Task: estimate the r²SCAN+U shifted to the HSE06 gap result for CaTbMo2O8 (I-4) (remark: 4f levels left out).
Answer: calculated offset of the absorption onset above the band gap 0.02 eV, direct-transition absorption onset at α = 10 × 10⁴ cm⁻¹ 1.73 eV, direct absorption coefficient at 589 nm 1.2 per μm and theoretical maximum power conversion efficiency of a 0.5 μm thick solar cell from direct absorption 17.1 %

Task: estimate the DFT-r2SCAN result for LaPd4B (P6/mmm).
Answer: unscreened free-electron (Drude) plasma energy 3.73 eV, minimum unscreened plasma energy over polarizations 2.39 eV, lowest plasmon energy 21.65 eV, percentage of solar radiation absorbed by an opaque slab 42 %, visible light transmission (VLT) through a 10 nm film 21 % and hyperbolic window width 0.00 eV